Simulation summary

Al1 Ga1 N3 Sc1 in P3m1, No. 156 by PET-OMat-S (machine-learned potential) => bulk modulus B 213 GPa
Ta4W2Mo3 in P-3m1 by PET-MAD-S 1.6 (machine-learned potential) => bulk modulus B 178 GPa